DFT results

Q: What does HISS give for SrCu in Pnma?
A: The mean density of states in a window of roughly ±0.4 eV centred on EF is 0.474 states/eV per atom.

Q: What does optB86b-vdW+U give for Cd substituting for B in Mg3BN3 in P4/mmm (1 in 4) (remark: doubtful: a missing or small moment may come from starting with too little spin, or none)?
A: The M_tot per cell is 0.017 Bohr magnetons and the largest local magnetic moment (spin contribution) is 0.002 Bohr magnetons.

Task: estimate the GGA-PBEsol result for neutral V(In) (10-fold site) in In2AgAu6Sb in Cm, no. 8 (30-atom cell, from the pure elements).
Answer: formation energy 1.3 eV

Task: estimate the rVV10 result for ordered TaSe0.25S1.75 in R3m, no. 160.
Answer: E_f -1.1 eV atom⁻¹

Task: estimate the SevenNet-l3i5 (machine-learned potential) result for AlCu5Ni2Pt2(1 0 0) surface in C2, no. 5 (8.4 Å film).
Answer: surface formation energy 1.5 J m⁻²

Q: What does SevenNet-l3i5 (machine-learned potential) give for TaSi2C3(1 1 0) surface in Cmc2_1, no. 36 (9.8 Å film)?
A: The surface formation energy is 2.1 J m⁻².

Q: What does rev-vdW-DF2 give for Al(Zn) in ordered Cd0.25Hg0.25Zn0.5Te in Pmm2, no. 25 (1 in 8) (remark: doubtful: it includes the strain energy of another functional's geometry)?
A: The substitutional energy is 0.4 eV.

Q: What does MACE-MPA-0 (machine-learned potential) give for the (100) surface of Na2TlNbO4 in I-42m (8.8 Å film)?
A: The surface formation energy is 0.5 J m⁻².

Q: What does HSE give for a (001) film of AlSn4 (about 13 Å thick, with In for the outermost Sn)?
A: The mean density of states in a window of roughly ±0.2 eV centred on EF is 0.393 states/eV per atom.

Q: What does GGA-PBEsol give for a film with its surfaces parallel to the (001) planes of GaNiO3 (about 9 Å thick ({0001} on the underlying hexagonal axes))?
A: The net spin moment is 0.2 Bohr magnetons per atom.

Task: estimate the GGA-PBEsol result for Sc3As2S in C2/m, no. 12.
Answer: mean atomic volume 19 Å³ per atom

Task: estimate the PET-MAD-S 1.6 (machine-learned potential) result for Mo5W4Ta in P4/mmm, no. 123.
Answer: VRH shear modulus G 98.39 GPa, modulus of elasticity (Hill average) 255.6 GPa, C11 352.6 GPa, C12 141.6 GPa, C13 143.4 GPa and C33 345.5 GPa

Q: What does r²SCAN give for PbPdO2 in Imma?
A: The mean density of states in a window of roughly ±0.4 eV centred on EF is 0.069 states/eV per atom.

Q: What does r²SCAN+D3(BJ)-ATM give for a sheet of BiNO4 in Aem2 (2 layers)?
A: The EA is 5.1 eV.

Task: estimate the GGA-PBEsol result for AlZnNi4Hf2 in P-3m1, no. 164.
Answer: mean density of states in a window of roughly ±0.4 eV centred on EF 0.600 states/eV per atom

Task: estimate the r²SCAN+rVV10+SOC result for Al2CoY(0 0 1) surface in Cmcm, no. 63 (14.0 Å film) (remark: doubtful: it includes the strain energy of another functional's geometry).
Answer: surface formation energy 1.9 J m⁻²

Q: What does GGA-PBEsol give for a (001) film of Sc5Bi4Se (about 15 Å thick (on the ordered crystal's own axes))?
A: The mean density of states in a window of roughly ±0.2 eV centred on EF is 0.310 states/eV per atom.

Q: What does r²SCAN give for a (100) film of Co2PtNi3Al6 (about 12 Å thick ({102} on the underlying tetragonal axes), with Ru for the outermost Co)?
A: The mean density of states in a window of roughly ±0.2 eV centred on EF is 0.437 states/eV per atom, the spin polarisation in the vicinity of the Fermi level is -7.39 % and the largest local magnetic moment (spin contribution) is 1.021 Bohr magnetons.

Task: estimate the HSE result for Co2CuSrF8(0 1 0) surface in Cmmm, no. 65 (10.8 Å film).
Answer: ionization energy 6.9 eV

Q: What does sX-LDA give for the (11-20) surface of PbCdSnS3 in P3m1 (4.0 Å film)?
A: The EA is 3.2 eV.

Task: estimate the OFR2 result for AuRb4KO2Te in P4/mmm, no. 123.
Answer: conduction-band effective mass 0.91 m_0

In experiments on undoped Cu2ZnSiS4 (orthorhombic, wurtzite-derived, Pmn21), the band gap is 2.94 eV.
Q: What does HSE give for Pb(Zn) in wurtz-stannite CZSiS (1 in 4)?
A: The calculated largest eigenvalue gap in the neighborhood of the Fermi level is 2.666 eV and the calculated electronic gap between occupied and empty levels is 2.666 eV.

Task: estimate the r²SCAN result for a neutral La-on-Ba antisite in BaLa2O4 in Cmcm (28-atom cell, from the pure elements).
Answer: formation energy -0.1 eV

Task: estimate the AM05 result for InCuLu(10-10) surface in P-62m, no. 189 (18.9 Å film).
Answer: work function φ 3.0 eV

Task: estimate the r²SCAN result for Fe(Al) (next to 5 Al, 4 Ni and 4 Pt) in Al3NiPtRh in P4mm, no. 99 (1 in 12).
Answer: mean density of states in a window of roughly ±0.4 eV centred on EF 0.430 states/eV per atom, spin polarisation in the vicinity of the Fermi level -19.02 %, M_tot per cell 3.796 Bohr magnetons and largest local magnetic moment (spin contribution) 3.223 Bohr magnetons

Q: What does HSE give for Zn(Pt) (site 1 of 2) in Pt4RhV5 in P4/mmm, no. 123 (25% Zn)?
A: The mean density of states in a window of roughly ±0.4 eV centred on EF is 0.561 states/eV per atom.

Q: What does r²SCAN+D3(BJ) give for a sheet of Sn4PtS8Se2 in Cm (2 layers)?
A: The ⟨dNN⟩ is 2.524 Å, the vertical height h between the lowest and highest atoms is 9.322 Å and the average interlayer distance d is 5.977 Å.

Task: estimate the r²SCAN+rVV10 result for Ni2CoFe2(10-11) surface in R-3m, no. 166 (4.3 Å film).
Answer: mean density of states in a window of roughly ±0.2 eV centred on EF 0.625 states/eV per atom, spin polarisation in the vicinity of the Fermi level -53.35 % and largest local magnetic moment (spin contribution) 3.132 Bohr magnetons

Q: What does HSE12s give for Hf4CN(1 1 0) surface in I4_1md, no. 109 (10.7 Å film) (remark: doubtful: it includes the strain energy of another functional's geometry)?
A: The surface formation energy is 2.7 J m⁻².

Q: What does r²SCAN+D3(BJ) give for a two-dimensional (2D) nanosheet of Ac2SiBr2 in P-3m1, no. 164 (2 layers)?
A: The cleavage energy Ecl is 0.2 J m⁻².

Q: What does MACE-MPA-0 (machine-learned potential) give for Zr substituting for Y (10-fold site) in Y3Pd2 in R-3 (1 in 18)?
A: The substitutional energy is 0.7 eV.

Q: What does HSE give for Ga6Rh4Y in P-6m2, no. 187?
A: The mean density of states in a window of roughly ±0.4 eV centred on EF is 0.309 states/eV per atom.